DFT results

moissanite-6H (silicon carbide), +1.6% biaxial strain in the (0001) plane
functional: G0W0+BSE
BSE refractive index at 589 nm: 2.631
experiment: unstrained SiC (6H, P63mc): refractive index 2.7

BeZn3S4 (Amm2, No. 38)
functional: HSE06+BSE
BSE refractive index at 589 nm: 2.558

magnesium sulphide (MgS) (P4_2/mnm, No. 136)
functional: HSE06+BSE
BSE refractive index at 589 nm: 2.226
experiment: MgS (Fm-3m): refractive index 2.271 (at 589 nm, 298 K)

Ba3SrHf4O12 (Amm2), +3.6% biaxial strain in the (001) plane, other dimensions held
functional: HSE06+BSE
BSE refractive index at 589 nm: 2.167

ordered Cs0.75Rb0.25Br (Cmmm, No. 65)
functional: HSE06+BSE
BSE refractive index at 589 nm: 1.782

Be3ZnS2Se2 (R3m, No. 160), -4.5% biaxial strain in the (0001) plane
functional: HSE06+BSE
BSE refractive index at 589 nm: 2.497

ordered Ga0.25Al0.75N (C2/m, No. 12), at 4 GPa
functional: HSE06+BSE
BSE refractive index at 589 nm: 2.377

BaSr2Te3 (P-3m1)
functional: HSE06+BSE
BSE refractive index at 589 nm: 2.893